First-principles data

Compound	System	Method	Remark	Permeation barrier (highest point on the lowest-barrier path through the glass, relative to the free gas) [eV]	ETS − E_min for diffusion (TS: highest point of the easiest path through the glass, min: lowest-energy site) [eV]
amorphous SiO2	one CH4 molecule, at one cell's bottleneck, in a ring of 8 Si and 8 O atoms, centred 2.02 Å from the nearest atom of the undisturbed glass, closest contact H to O 2.14 Å	rev-vdW-DF2 on r2SCAN+rVV10 geometries	not checked against measurements; a learned potential made the glass	1.58	1.87